Compound; Symmetry; System; Theory; Result
LaY2Sc2; -; thin film exposing the (101) face, approximately 12 Å thick, indexed in the ordered unit cell, with Lu on the outermost Sc sites; r2SCAN meta-GGA; density of states N(E) averaged over approximately EF ± 0.2 eV 1.447 states/eV per atom
WRh3; Pm-3m; (311) surface, film thickness 10.4 Å; DFT (PBEsol); density of states N(E) averaged over approximately EF ± 0.2 eV 0.890 states/eV per atom
IrNiCuAl; F-43m; (110) surface, film thickness 8.2 Å; HISS; density of states N(E) averaged over approximately EF ± 0.2 eV 0.342 states/eV per atom
Co5Ni2; -; (001) film, about 11 Å thick ({210} on the underlying cubic axes), with Ru for the outermost Co; SOGGA; "density of states N(E) averaged over approximately EF ± 0.2 eV 1.164 states/eV per atom; spin polarization P close to the Fermi level -32.68 %; largest local spin magnetic moment μ_spin 1.689 μB"
YPd7Si2; I4/mmm; -; DFT (PBEsol); "density of states N(E) averaged over approximately EF ± 0.2 eV 0.292 states/eV per atom; Voigt–Reuss–Hill shear modulus 56.46 GPa; polycrystalline Young's modulus (Hill) 152.2 GPa; C11 237.0 GPa; C12 156.4 GPa; C13 112.9 GPa"
CaRhSb2; R3m; (11-20) surface, film thickness 6.4 Å; mBEEF; density of states N(E) averaged over approximately EF ± 0.2 eV 0.483 states/eV per atom
La6ZnIn; I4/mmm; -; r2SCAN+SOC; density of states N(E) averaged over approximately EF ± 0.2 eV 1.211 states/eV per atom
ZrRhCuIn; -; thin film exposing the (110) face, approx. thickness 9 Å, Co instead of the outermost Cu; DFT-LDA; density of states N(E) averaged over approximately EF ± 0.2 eV 0.757 states/eV per atom